Computed values

According to LDA, perovskite BaTiO3 with 4 K for Ba and 4 Nb for Ti in 8 formula units (one quasi-random cell, stress-free) (remark: not checked against measurements) has an energy relative to 0.5 perovskite BaTiO3 + 0.5 perovskite KNbO3 of 53.6 meV per formula unit.